First-principles data

When iridium (100) surface, bare before adsorption, with 6.8 × 10¹⁴ O atoms/cm² adsorbed (cell area 1.18 nm²) is calculated with r2SCAN+rVV10 (remark: from a provisional projection), the mean ICOHP of the intact back bonds to Ir before the modification (surface Ir bonded to 1 O of the added atoms) is -1.62 eV and the mean ICOHP of the intact back bonds to Ir after the modification (surface Ir bonded to 1 O of the added atoms) is -1.47 eV.